With r2SCAN, we obtain for Sc3SiC3 in Cmcm a plasma frequency of 2.53 eV, a rms Fermi velocity of 3.61 ×10⁵ m/s, a resistivity times mean free path of 28.1 ×10⁻¹⁶ Ω m², a lowest plasma frequency of 1.52 eV, a highest plasma frequency of 3.72 eV and a resistivity times mean free path along best axis of 13.2 ×10⁻¹⁶ Ω m².
Calculations on CaRh4Si2 in P42/mnm, No. 136 with r2SCAN yield a plasma frequency of 3.51 eV, a rms Fermi velocity of 2.98 ×10⁵ m/s, a resistivity times mean free path of 13.6 ×10⁻¹⁶ Ω m², a lowest plasma frequency of 2.60 eV, a highest plasma frequency of 4.84 eV and a resistivity times mean free path along best axis of 7.65 ×10⁻¹⁶ Ω m².
Calculations on Ir2Si3 in P63/mmc, No. 194 with r2SCAN yield a plasma frequency of 5.86 eV, a rms Fermi velocity of 8.25 ×10⁵ m/s, a resistivity times mean free path of 12.3 ×10⁻¹⁶ Ω m², a lowest plasma frequency of 4.34 eV, a highest plasma frequency of 6.48 eV and a resistivity times mean free path along best axis of 10.2 ×10⁻¹⁶ Ω m².
With r2SCAN, we obtain for Y4RuAu in C2/c a plasma frequency of 2.17 eV, a rms Fermi velocity of 2.33 ×10⁵ m/s, a resistivity times mean free path of 26.2 ×10⁻¹⁶ Ω m², a lowest plasma frequency of 2.01 eV, a highest plasma frequency of 2.40 eV and a resistivity times mean free path along best axis of 21.3 ×10⁻¹⁶ Ω m².
With r2SCAN, we obtain for Cu7As in Fm-3m, No. 225 a plasma frequency of 5.89 eV, a rms Fermi velocity of 7.94 ×10⁵ m/s and a resistivity times mean free path of 11.8 ×10⁻¹⁶ Ω m².
Calculations on ErCd in Pm-3m with r2SCAN yield a plasma frequency of 4.68 eV, a rms Fermi velocity of 5.33 ×10⁵ m/s and a resistivity times mean free path of 12.3 ×10⁻¹⁶ Ω m².
With r2SCAN, we obtain for Ca3ScIn12 in P4/mmm, No. 123 a plasma frequency of 5.92 eV, a rms Fermi velocity of 8.88 ×10⁵ m/s, a resistivity times mean free path of 13.2 ×10⁻¹⁶ Ω m², a lowest plasma frequency of 5.71 eV, a highest plasma frequency of 6.02 eV and a resistivity times mean free path along best axis of 12.6 ×10⁻¹⁶ Ω m².
Calculations on ScMg3Zr2 in C2/m, No. 12 with r2SCAN yield a plasma frequency of 2.65 eV, a rms Fermi velocity of 2.60 ×10⁵ m/s, a resistivity times mean free path of 19.6 ×10⁻¹⁶ Ω m², a lowest plasma frequency of 2.28 eV, a highest plasma frequency of 2.83 eV and a resistivity times mean free path along best axis of 17.3 ×10⁻¹⁶ Ω m².
Calculations on Ca6ScS8 in Fm-3m, No. 225 with r2SCAN yield a plasma frequency of 1.43 eV, a rms Fermi velocity of 1.89 ×10⁵ m/s and a resistivity times mean free path of 47.8 ×10⁻¹⁶ Ω m².
Calculations on Ba2Ni in C2/m, No. 12 with r²SCAN+rVV10 yield a plasma frequency of 1.43 eV, a rms Fermi velocity of 2.07 ×10⁵ m/s, a resistivity times mean free path of 54.9 ×10⁻¹⁶ Ω m², a lowest plasma frequency of 1.15 eV, a highest plasma frequency of 1.63 eV and a resistivity times mean free path along best axis of 41.6 ×10⁻¹⁶ Ω m².
With r²SCAN+U, we obtain for CuMn2O6 in P-31m a plasma frequency of 1.46 eV, a rms Fermi velocity of 1.39 ×10⁵ m/s, a resistivity times mean free path of 34.8 ×10⁻¹⁶ Ω m², a lowest plasma frequency of 1.40 eV, a highest plasma frequency of 1.57 eV and a resistivity times mean free path along best axis of 31.0 ×10⁻¹⁶ Ω m².
Calculations on BaAu6Sn2 in P4/mmm, No. 123 with r2SCAN yield a plasma frequency of 4.65 eV, a rms Fermi velocity of 8.35 ×10⁵ m/s, a resistivity times mean free path of 19.6 ×10⁻¹⁶ Ω m², a lowest plasma frequency of 4.51 eV, a highest plasma frequency of 4.71 eV and a resistivity times mean free path along best axis of 19.0 ×10⁻¹⁶ Ω m².
With r2SCAN, we obtain for CoPd3 in P4/mmm, No. 123 a plasma frequency of 6.53 eV, a rms Fermi velocity of 5.00 ×10⁵ m/s, a resistivity times mean free path of 6.94 ×10⁻¹⁶ Ω m², a lowest plasma frequency of 5.46 eV, a highest plasma frequency of 7.00 eV and a resistivity times mean free path along best axis of 5.69 ×10⁻¹⁶ Ω m².
Calculations on CoPd2Se2 in Ibam, No. 72 with r2SCAN yield a plasma frequency of 2.21 eV, a rms Fermi velocity of 2.53 ×10⁵ m/s, a resistivity times mean free path of 28.3 ×10⁻¹⁶ Ω m², a lowest plasma frequency of 2.01 eV, a highest plasma frequency of 2.55 eV and a resistivity times mean free path along best axis of 24.9 ×10⁻¹⁶ Ω m².
Calculations on Rb2MnU2S6 in C2/m, No. 12 with r²SCAN+rVV10 yield a plasma frequency of 0.65 eV, a rms Fermi velocity of 1.55 ×10⁵ m/s, a resistivity times mean free path of 187 ×10⁻¹⁶ Ω m², a lowest plasma frequency of 0.06 eV, a highest plasma frequency of 1.09 eV and a resistivity times mean free path along best axis of 68.7 ×10⁻¹⁶ Ω m².
With r2SCAN, we obtain for Mg5InSn2 in Immm, No. 71 a plasma frequency of 6.07 eV, a rms Fermi velocity of 10.2 ×10⁵ m/s, a resistivity times mean free path of 14.5 ×10⁻¹⁶ Ω m², a lowest plasma frequency of 5.17 eV, a highest plasma frequency of 6.81 eV and a resistivity times mean free path along best axis of 11.8 ×10⁻¹⁶ Ω m².
Calculations on Zr5In3S in P63/mcm, No. 193 with r2SCAN yield a plasma frequency of 2.10 eV, a rms Fermi velocity of 2.47 ×10⁵ m/s, a resistivity times mean free path of 29.8 ×10⁻¹⁶ Ω m², a lowest plasma frequency of 1.81 eV, a highest plasma frequency of 2.58 eV and a resistivity times mean free path along best axis of 19.9 ×10⁻¹⁶ Ω m².
With r2SCAN, we obtain for SrCaIr2Si2 in P4mm, No. 99 a plasma frequency of 3.69 eV, a rms Fermi velocity of 4.90 ×10⁵ m/s, a resistivity times mean free path of 18.2 ×10⁻¹⁶ Ω m², a lowest plasma frequency of 3.34 eV, a highest plasma frequency of 4.31 eV and a resistivity times mean free path along best axis of 13.7 ×10⁻¹⁶ Ω m².
Calculations on WFeNiIr in I-4m2 with r2SCAN yield a plasma frequency of 4.42 eV, a rms Fermi velocity of 4.56 ×10⁵ m/s, a resistivity times mean free path of 12.6 ×10⁻¹⁶ Ω m², a lowest plasma frequency of 3.98 eV, a highest plasma frequency of 4.62 eV and a resistivity times mean free path along best axis of 11.7 ×10⁻¹⁶ Ω m².
Calculations on Co3MnTe4 in P-43m, No. 215 with r2SCAN yield a plasma frequency of 0.55 eV, a rms Fermi velocity of 1.40 ×10⁵ m/s and a resistivity times mean free path of 273 ×10⁻¹⁶ Ω m².
With r²SCAN+rVV10, we obtain for Hf3TiBi4 in Pmmn, No. 59 a plasma frequency of 4.03 eV, a rms Fermi velocity of 5.19 ×10⁵ m/s, a resistivity times mean free path of 16.5 ×10⁻¹⁶ Ω m², a lowest plasma frequency of 2.86 eV, a highest plasma frequency of 4.55 eV and a resistivity times mean free path along best axis of 13.3 ×10⁻¹⁶ Ω m².
With r2SCAN, we obtain for Ag4Zn3Al in I4/mmm, No. 139 a plasma frequency of 8.28 eV, a rms Fermi velocity of 13.5 ×10⁵ m/s, a resistivity times mean free path of 9.96 ×10⁻¹⁶ Ω m², a lowest plasma frequency of 8.06 eV, a highest plasma frequency of 8.39 eV and a resistivity times mean free path along best axis of 9.59 ×10⁻¹⁶ Ω m².
Calculations on Zr4RhCu in P4/mmm, No. 123 with r2SCAN yield a plasma frequency of 3.62 eV, a rms Fermi velocity of 4.07 ×10⁵ m/s, a resistivity times mean free path of 16.1 ×10⁻¹⁶ Ω m², a lowest plasma frequency of 2.77 eV, a highest plasma frequency of 3.97 eV and a resistivity times mean free path along best axis of 13.3 ×10⁻¹⁶ Ω m².
With r2SCAN, we obtain for Y3TiGa12 in P4/mmm, No. 123 a plasma frequency of 5.23 eV, a rms Fermi velocity of 7.22 ×10⁵ m/s, a resistivity times mean free path of 14.4 ×10⁻¹⁶ Ω m², a lowest plasma frequency of 4.76 eV, a highest plasma frequency of 5.45 eV and a resistivity times mean free path along best axis of 13.3 ×10⁻¹⁶ Ω m².
Calculations on Y5Ru4Ag in P4/mmm with r2SCAN yield a plasma frequency of 4.86 eV, a rms Fermi velocity of 6.21 ×10⁵ m/s, a resistivity times mean free path of 13.6 ×10⁻¹⁶ Ω m², a lowest plasma frequency of 4.59 eV, a highest plasma frequency of 5.35 eV and a resistivity times mean free path along best axis of 12.1 ×10⁻¹⁶ Ω m².
With r2SCAN, we obtain for Hf2AgAu in P4mm, No. 99 a plasma frequency of 4.21 eV, a rms Fermi velocity of 5.15 ×10⁵ m/s, a resistivity times mean free path of 15.4 ×10⁻¹⁶ Ω m², a lowest plasma frequency of 3.61 eV, a highest plasma frequency of 4.48 eV and a resistivity times mean free path along best axis of 13.4 ×10⁻¹⁶ Ω m².
With r2SCAN, we obtain for Mg3Ga3Sn in P63/m, No. 176 a plasma frequency of 5.68 eV, a rms Fermi velocity of 7.70 ×10⁵ m/s, a resistivity times mean free path of 12.5 ×10⁻¹⁶ Ω m², a lowest plasma frequency of 5.19 eV, a highest plasma frequency of 6.54 eV and a resistivity times mean free path along best axis of 9.91 ×10⁻¹⁶ Ω m².
Calculations on Zr3Sn in Pm-3m, No. 221 with r2SCAN yield a plasma frequency of 4.04 eV, a rms Fermi velocity of 3.81 ×10⁵ m/s and a resistivity times mean free path of 12.2 ×10⁻¹⁶ Ω m².
Calculations on Cu9Ga2Al in P4/mmm, No. 123 with r2SCAN yield a plasma frequency of 8.31 eV, a rms Fermi velocity of 10.7 ×10⁵ m/s, a resistivity times mean free path of 7.84 ×10⁻¹⁶ Ω m², a lowest plasma frequency of 8.21 eV, a highest plasma frequency of 8.37 eV and a resistivity times mean free path along best axis of 7.77 ×10⁻¹⁶ Ω m².
Calculations on Ti5B6 in Cmmm with r2SCAN yield a plasma frequency of 3.86 eV, a rms Fermi velocity of 4.06 ×10⁵ m/s, a resistivity times mean free path of 13.7 ×10⁻¹⁶ Ω m², a lowest plasma frequency of 2.63 eV, a highest plasma frequency of 5.41 eV and a resistivity times mean free path along best axis of 7.08 ×10⁻¹⁶ Ω m².
With r2SCAN, we obtain for MnPd6Cu in Fm-3m, No. 225 a plasma frequency of 5.52 eV, a rms Fermi velocity of 4.14 ×10⁵ m/s and a resistivity times mean free path of 8.10 ×10⁻¹⁶ Ω m².
Calculations on Pd5AuAl3 in P63/mcm, No. 193 with r2SCAN yield a plasma frequency of 5.41 eV, a rms Fermi velocity of 6.92 ×10⁵ m/s, a resistivity times mean free path of 12.8 ×10⁻¹⁶ Ω m², a lowest plasma frequency of 4.84 eV, a highest plasma frequency of 5.67 eV and a resistivity times mean free path along best axis of 12.0 ×10⁻¹⁶ Ω m².